Calculations on Sn in place of one Si atom 0.5 Å below the Si-terminated tetragonal MoSi2(112) surface with BEEF-vdW on rescaled rev-vdW-DF2 geometries (remark: the same calculation in rev-vdW-DF2 missed its lab check on pure metals) yield a substitution energy referenced to solid α-Sn and solid Si of 0.17 eV and an E_segr from a like site at 4.4 Å depth to this site (negative if exothermic) of -1.82 eV.
Calculations on an isolated pair of neutral S and Sc atoms (lowest electronic state found, classical scattering by the repulsive part of the potential, by centre-of-mass energy) with scalar-relativistic MP2 (remark: not checked against measurements; less sure, as one determinant describes the pair poorly) yield a diffusion cross-section Q⁽¹⁾ at E = 100 eV of 3.28 Å², a diffusion cross-section Q⁽¹⁾ at E = 300 eV of 1.94 Å², a diffusion cross-section Q⁽¹⁾ at E = 1000 eV of 0.877 Å² and a diffusion cross-section Q⁽¹⁾ at E = 3000 eV of 0.384 Å².
Calculations on an In atom (neighbours O at 2.04, 2.14, 2.17 and 2.51 Å; H at 1.72 Å; nearest metal Zn at 3.09 Å; 1.72 Å from the defect) at an O vacancy holding one H (charge -1; as H on metal; the missing O was bonded to 2 In and 1 Zn; nearest metals In at 1.9 Å, Zn at 2.2 Å, In at 2.2 Å, Ga at 3.3 Å and Ga at 3.6 Å) in InGaZnO4 (amorphous) with HSE06 on r2SCAN geometries (remark: such values missed their lab check, which had only other elements; a learned potential made the glass; it may ionize in a larger cell; metals trap two of the electrons, and in HSE06 such forms are almost never as stable as charge +1; includes a lasting rearrangement of the glass) yield a C_Q (e²qQ/h) of ¹¹⁵In of -360 MHz and an EFG asymmetry parameter η of 0.70.
With rev-vdW-DF2//r2SCAN+rVV10, we obtain for the etch step (*Si)2(*SiH)GeF + HF(g) + H2O(g) → (*Si)2GeF2 + *SiH2 + H2O(g) (HF breaking the Ge-Si dimer bond, with H2O as the proton's relay) on Si0.5Ge0.5(100)-(2×1), with one H on each dimer atom (at a site where one Ge atom starts bonded to F at 1.76, Si at 2.40, Si at 2.41, Si at 2.45 Å, 1.22 nm² cell) (remark: r2SCAN+rVV10 missed its lab check on barriers; one random arrangement of the alloy) an activation energy from the adsorbed state of 1.47 eV, a relative energy of the transition state, with the separated reactants as zero of 0.57 eV and an Ea,rev (from the adsorbed products) of 1.48 eV.
Calculations on the substitutional Ru-Ru pair on Cu sites in Cu in Fm-3m (108-site supercell, 2.42 Å apart, on lattice sites 2.53 Å apart, sharing 4 host neighbours) with r2SCAN meta-GGA yield a local magnetic moment on Ru of 0.00 Bohr magnetons.
Calculations on the Si-N cleavage reaction in silicon nitride wet etching by aqueous HF2⁻ (model cluster Si(NH2)3-NH2) (3 further explicit waters, etchant at 1 mol/L, associative path) with r2SCAN-D4/SMD//B3LYP-D4 (remark: this method missed its lab check; the change with temperature is unreliable; ωB97M-V's Si-N barriers are far below those from measured etch rates) yield a decadic logarithm of the Eyring–Polanyi rate per bond in s⁻¹ at 80 °C with etchant at 1 mol dm⁻³ of 7.6.
With HSE06 on r2SCAN+rVV10 geometries, we obtain for HfO2 (polar orthorhombic, Pca2_1) co-doped with Gd on 12.5% and Ti on 6.25% of cation sites, with charge-compensating vacancies on 3.12% of the O sublattice (stress-free, one quasi-random Hf26Gd4Ti2O62 cell, uniform polarization reversal with oxygen crossing the cation planes, through Pbcm) (remark: not checked against measurements; the polar phase is strongly distorted) a barrier height for polarization switching of 164.6 meV per formula unit.
Calculations on Ba-substituted polar orthorhombic ZrO2 with Ba on 3.12% of cation sites and 1.56% of the O sites vacant to compensate it ((111) film at +3% biaxial strain, one quasi-random Zr31BaO63 cell) with r2SCAN+rVV10 yield an effective coordination number (ECN) of Ba of 7.0, a mean bond distance of Ba to its bonded neighbours of 2.619 Å, an effective coordination number (ECN) of Zr of 6.3, a mean bond distance of Zr to its bonded neighbours of 2.148 Å, an effective coordination number (ECN) of O of 3.2 and a mean bond distance of O to its bonded neighbours of 2.150 Å.
Calculations on the (33-61) twin boundary in WC-type MoP with r2SCAN meta-GGA (remark: not checked against measurements) yield a W_sep referenced to bulk-cut surfaces after relaxation of 3.09 J m⁻² and a Griffith work of fracture of the perfect crystal on the boundary planes of 5.07 J m⁻².
With PBE0-D3(BJ)/SMD//B3LYP-D4, we obtain for the wet-etch step in which HF and H3O⁺ in water jointly break the Si-N bond of the SiCN cluster model Si(NH2)3-NHSi(CH3)3 (3 further explicit waters, etchant at 1 mol/L, its parts already together, associative path) (remark: this method missed its lab check) a Gibbs free energy of the reactant complex relative to the separated reactants at 25 °C of -57.8 kJ mol⁻¹, a Gibbs free energy of the first transition state (Si-F bond formation) relative to the separated reactants at 25 °C of -27.7 kJ mol⁻¹, a Gibbs free energy of the first intermediate (adduct) relative to the separated reactants at 25 °C of -117.0 kJ mol⁻¹, a ΔG‡(TS2) with respect to the separated reactants for Si–O bond formation at 25 °C of -58.6 kJ mol⁻¹, a G_rel of intermediate 2 (adduct, 25 °C, reference: reactants at infinite separation) of -84.4 kJ mol⁻¹ and a ΔG(TS3, 2 H transfers) vs. separated reactants at 25 °C of -77.4 kJ mol⁻¹.
With r2SCAN+rVV10, we obtain for a surface Ir atom (bonded to O and 9 Ir, and to C and Co of the adsorbate; 1.1 Å below the adsorbate-free surface's top heavy atom) beside reacted CoCp(CO)2 (split into C6H5CoO (on Ir) and CO (on Ir)) on Ir(111) slab with a p(2×2) array of O adatoms in threefold fcc positions (¼ monolayer) (coverage 0.98 per nm²) (remark: other products may be lower) a d(Ir–O) of 2.06 Å, a shortest Ir–Ir bond length of 2.64 Å, a maximum Ir–Ir bond length of 2.84 Å, a length of the Ir-C bond to the adsorbed species of 2.20 Å and a length of the Ir-Co bond to the adsorbed species of 2.52 Å.
With rev-vdW-DF2 with HSE06 band edges, we obtain for La on Si's site in ZrSiO4 in I41/amd (with the pure elements as reservoirs) (remark: not converged with the cell's size; not checked against measurements) a defect formation energy E^f for a mid-gap Fermi level of 4.16 eV and a defect charge state q (EF at midgap) of -1 e.